Simulation summary

Q: What does RPBE on rescaled r2SCAN geometries give for a free-standing 1.14 nm thick (001) film of TaP (I41md) (8 atomic layers, unlike faces with the top one Ta-terminated, with 9 N atoms/nm² adsorbed in an ordered layer on the top face, 300 K, current along the less conductive in-plane <100> axis) (remark: not checked against measurements; for the clean film: functionals differ widely on its moments)?
A: The ballistic conductance relative to the clean film along the same crystal direction is 0.827.